When Cu2MgSnS4 (Pm, no. 6) is calculated with r2SCAN meta-GGA, the formation energy is -0.7 eV atom⁻¹.

We ran r2SCAN meta-GGA on Lu3CuAu2In3 (P-62m) and found that its formation energy is -0.7 eV atom⁻¹.

We ran r2SCAN meta-GGA on CmAu (Pnma, no. 62) and found that its formation energy is -0.8 eV atom⁻¹.

We ran r2SCAN+rVV10 on NaOH·2H2O (Cm, no. 8) and found that its formation energy is -1.2 eV atom⁻¹.

We ran r2SCAN+rVV10 on ThI2Br2 (I-4) and found that its formation energy is -1.7 eV atom⁻¹.

We ran r2SCAN+rVV10 on NO3Br (P2_12_12_1, no. 19) and found that its formation energy is -0.1 eV atom⁻¹.

When 413 MAX phase AlTi4N3 is calculated with r2SCAN meta-GGA, the formation energy is -1.6 eV atom⁻¹.

When KCu2ClF5 (Cc, no. 9) is calculated with r2SCAN meta-GGA, the formation energy is -1.9 eV atom⁻¹.

When WO2I2 (C2/c, no. 15) is calculated with HSE06+D3, the formation energy is -1.2 eV atom⁻¹.

When LaTl2 (Cmmm, no. 65) is calculated with r2SCAN meta-GGA, the formation energy is -0.5 eV atom⁻¹.

When Ho3ScS6 (R-3) is calculated with r2SCAN+rVV10, the formation energy is -2.3 eV atom⁻¹.

When KGeRuO5 (C2/c, no. 15) is calculated with r2SCAN meta-GGA, the formation energy is -1.5 eV atom⁻¹.

When Sr2Au3Cd (Cm, no. 8) is calculated with r2SCAN meta-GGA, the formation energy is -0.7 eV atom⁻¹.

When Li7NiN2 (P3m1, no. 156) is calculated with r2SCAN meta-GGA, the formation energy is -0.2 eV atom⁻¹.

We ran r2SCAN meta-GGA on LaRhTe (P6_3/mmc, no. 194) and found that its formation energy is -1.3 eV atom⁻¹.

In the lab, LiBH4 (Pnma) shows a formation enthalpy of -190.8 kJ/mol (298 K). When LiBH4 (P31c) is calculated with r2SCAN meta-GGA, the formation energy is -0.3 eV atom⁻¹.

When Cu2ZnB2S5 (C222_1, no. 20) is calculated with r2SCAN meta-GGA, the formation energy is -0.5 eV atom⁻¹.

When Ba5Au6P6 (P-31m, no. 162) is calculated with r2SCAN meta-GGA, the formation energy is -0.9 eV atom⁻¹.

We ran GGA-PBEsol on CsTc3Te3 (P6_3/m, no. 176) and found that its formation energy is -0.3 eV atom⁻¹.

We ran r2SCAN meta-GGA on YBe2Si2 (I4/mmm, no. 139) (NM calculation) and found that its formation energy is -0.3 eV atom⁻¹.

We ran GGA-PBE on double perovskite Sr2YTaO6 and found that its formation energy is -3.2 eV atom⁻¹.

We ran r2SCAN+U on Cs2NiPdF6 (P4/mmm, no. 123) and found that its formation energy is -2.4 eV atom⁻¹.

When V4AlC3 MAX phase (P63/mmc) is calculated with r2SCAN meta-GGA, the formation energy is -0.6 eV atom⁻¹.

In experiments on ZnF2 (tetragonal, P42/mnm), the formation enthalpy is -764 kJ/mol. When rutile ZnF2 (NM calculation) is calculated with r2SCAN+U, the formation energy is -2.6 eV atom⁻¹.

We ran r2SCAN meta-GGA on Pt3B2 (R-3c, no. 167) and found that its formation energy is -0.2 eV atom⁻¹.

We ran GGA-PBEsol on CsCu3Se3 (Pm-3n) and found that its formation energy is -0.4 eV atom⁻¹.

When Y3Ag3Sn2Se8 (R-3m) is calculated with r2SCAN+rVV10, the formation energy is -1.1 eV atom⁻¹.

When CsYMgTe3 (Cmcm) is calculated with r2SCAN+rVV10, the formation energy is -1.5 eV atom⁻¹.

We ran GGA-PBE on Ba2NiWO6 (Fm-3m, no. 225) and found that its formation energy is -2.3 eV atom⁻¹.

We ran r2SCAN meta-GGA on CuBe (Pm-3m) and found that its formation energy is -0.1 eV atom⁻¹.

We ran GGA-PBE on IrPdB (Fdd2, no. 43) and found that its formation energy is -0.3 eV atom⁻¹.

We ran r2SCAN+rVV10 on Na5Ti3O8 (R-3m, no. 166) and found that its formation energy is -2.7 eV atom⁻¹.